First-principles data

Y5Pd2Pt in I4/mcm by r²SCAN → ⟨q_Bader⟩(Y) 1.43 e, ⟨q_Bader⟩(Pd) -2.03 e, ⟨q_Bader⟩(Pt) -3.07 e
Mg4TaPd15 in P4/mmm by r²SCAN → DOS at the Fermi level 0.73 per eV per atom